Calculations on the reaction HfCp(NMe2)3 → C11H22HfN3* + H* (by C-H scission; HfCp(NMe2)3 = (cyclopentadienyl)tris(dimethylamido)hafnium) at a full inhibitor layer of ethanethiol (bound by EtSH → C2H5S* + ½ H2; 6.3 per nm²) on clean (0001) facet of Ru (1.57 nm² surface unit cell) with optB88-vdW//r2SCAN+rVV10 (remark: not checked against measurements; a product has no bond to the surface, and might desorb) yield a reaction energy to the adsorbed products, relative to the separated reactants of 0.62 eV.
With DFT-HSE06, we obtain for the vacancy–gallium complex (Va_In–Ga_Zn) in indium gallium zinc oxide (InGaZnO₄) in P2/m (Ga and Zn ordered in rows, charge -1, spin 1/2, on the In site with 6 O at a mean 2.19 Å, about Cs symmetry, nucleus: Ga with 5 O at 1.87 to 2.17 Å, 3.7 Å from the atom with the most spin, mean of 2 alike) (remark: the isotropic part lacks core polarization) a ⁶⁹Ga principal hyperfine coupling constant (smallest in magnitude) of -2.10 MHz, a ⁶⁹Ga principal hyperfine coupling constant (second largest in magnitude) of -3.17 MHz and a ⁶⁹Ga principal hyperfine coupling constant (largest in magnitude) of -3.27 MHz.
Calculations on vacancy-assisted tungsten migration in Ta₄N₃ in I4/mmm (alloy with ordered site occupancy, diffusing atom at a Ta lattice site, forming a pair with a missing Ta atom) with RPBE on r2SCAN geometries (remark: not checked against measurements) yield an impurity–vacancy binding energy (positive if attractive) of 0.08 eV.
Calculations on the band of the bend of CH bonded to three C (2 modes per cell) at the reacting site before the step C-H* + HfCl4 → C-HfCl3* + HCl on diamond C(111):H surface (one H per top-layer C) (0.9 nm² supercell) with DFT-PBEsol (remark: not checked against measurements) yield a per-cell infrared absorption intensity for light polarized normal to the surface of 0.0 km/mol.
Calculations on a selenium dopant on an oxygen site (Se_O) in quartz (silicon(IV) oxide) in P3₂21 (total magnetic moment 1 μB for q = -1 and 0 μB for q = -2, metastable configuration at q = -2) with DFT-r2SCAN (remark: one charge is never the lowest (negative U); it has rearranged away from the named sites; one charge would lose its carrier to a band; such energies were too low in their lab check) yield a vertical photoionisation energy for electron release from charge state -2 of 3.15 eV and an E_em for hole capture at q = -2 (vertical, if radiative) of 3.46 eV.
With DFT-r2SCAN, we obtain for wurtzite-structure ZnO with 25% of its cation sites occupied by Be (stress-free, single Zn₃₆Be₁₂O₄₈ special quasirandom structure, lowest-barrier path found without constraints for polarization reversal in 48 formula units) (remark: not checked against measurements) an energy barrier to polarisation reversal, ΔE_b of 46.4 meV per formula unit.
Calculations on the reaction SiMe3(OMe) → SiMe3* + OMe* (SiMe3(OMe) = methoxytrimethylsilane) on bare W(110) (1.13 nm² cell, gas at 10 Pa) with transition-state theory on rev-vdW-DF2//r2SCAN+rVV10 (remark: this method missed its lab check on sticking probabilities; with estimated vibrations) yield a log k (base 10, k in s⁻¹) for the surface reaction from the adsorbed state at 250 °C of 7.0.
Calculations on P randomly substituted for Si in tungsten silicide (WSi₂) in I4/mmm (18% of Si sites, equivalent to 12.2 per 100 total lattice sites) with DFT-PBEsol yield a N(E_F) of 0.23 states/(eV atom).